Simulation summary

* orthorhombic Ni-Cu-Sn compound NiCu$_{4}$Sn [Pmmn], 119Sn Mössbauer spectrum: r²SCAN δ(Sn) relative to CaSnO$_{3}$ or SnO$_{2}$ 1.51 mm/s, quadrupolar splitting for Sn 0.53 mm/s, principal component of the electric field gradient at the tin site -6.21 ×10²¹ V/m², Sn quadrupolar asymmetry parameter η$_{Q}$ 0.40